First-principles data

rVV10 gives L12 ScRh₃ an electronic DOS in a window of about ±0.2 eV centered on the Fermi energy of 0.955 states/eV per atom and a mean carrier speed at the Fermi energy of 3.864 10⁵ m/s.
GGA-PBEsol gives Y₂N (R3̄m) an electronic DOS in a window of about ±0.2 eV centered on the Fermi energy of 1.063 states/eV per atom.
LDA gives HfSnSe₄ (C2/m) an electronic DOS in a window of about ±0.2 eV centered on the Fermi energy of 0.286 states/eV per atom.
WC gives SrNi₂As₂ (I4/mmm) (+3% biaxial strain in the (100) plane) an electronic DOS in a window of about ±0.2 eV centered on the Fermi energy of 0.610 states/eV per atom.
GGA-PBEsol gives ThSi2-type yttrium disilicide (I4₁/amd) (+1.5% uniaxial strain along [100]) an electronic DOS in a window of about ±0.2 eV centered on the Fermi energy of 0.409 states/eV per atom, an E(ε) − E(0) of 0.292 meV/atom and a uniaxial stress (tension positive) of 0.786 GPa.
rev-vdW-DF2 gives ZrTe (P-6m2) (+2.4% biaxial strain in the (10-10) plane) an electronic DOS in a window of about ±0.2 eV centered on the Fermi energy of 0.137 states/eV per atom, an E(ε) − E(0) of 14.70 meV/atom and a ⟨σ_∥⟩ (tension positive) of 4.107 GPa.
HSEsol predicts that NbWTiC₃ (Cm) has an electronic DOS in a window of about ±0.2 eV centered on the Fermi energy of 0.486 states/eV per atom.
LDA gives RuCo₂Ag (P3m1) (at 3 GPa) an electronic DOS in a window of about ±0.2 eV centered on the Fermi energy of 0.974 states/eV per atom, a mean carrier speed at the Fermi energy of 3.094 10⁵ m/s, a degree of spin polarisation around E_F of -2.70 % and a maximum local spin moment of 1.621 μ_B.
SCAN+rVV10 gives Ba₂HgIn (Fm3̄m) an electronic DOS in a window of about ±0.2 eV centered on the Fermi energy of 0.773 states/eV per atom and a mean carrier speed at the Fermi energy of 4.807 10⁵ m/s.
rSCAN gives NiRhAl₂ (P3m1) (on the lattice of NiCuAl2) an electronic DOS in a window of about ±0.2 eV centered on the Fermi energy of 0.561 states/eV per atom and a mean carrier speed at the Fermi energy of 4.257 10⁵ m/s.
r²SCAN predicts that Sr₂SnPbSi (Pm) (on the lattice of Sr2SnSiGe) has an electronic DOS in a window of about ±0.2 eV centered on the Fermi energy of 0.285 states/eV per atom.
HSE gives PdCu₄ (I4/m) (+2.25% uniaxial strain along [001], other dimensions held) an electronic DOS in a window of about ±0.2 eV centered on the Fermi energy of 0.249 states/eV per atom, an E(ε) − E(0) of 3.268 meV/atom and a uniaxial stress (tension positive) of 3.536 GPa.
HSE predicts that Hf₂SnN (R3m) has an electronic DOS in a window of about ±0.2 eV centered on the Fermi energy of 0.299 states/eV per atom and a mean carrier speed at the Fermi energy of 7.691 10⁵ m/s.
r²SCAN predicts that InB₃SbAs₃ (Pm) has an electronic DOS in a window of about ±0.2 eV centered on the Fermi energy of 0.020 states/eV per atom.
r2SCAN+rVV10 gives Nb₂AlN (P6₃/mmc) an electronic DOS in a window of about ±0.2 eV centered on the Fermi energy of 0.266 states/eV per atom.
revTPSS predicts that Ti6C (Cmmm) (on the lattice of Ti6O) has an electronic DOS in a window of about ±0.2 eV centered on the Fermi energy of 0.790 states/eV per atom.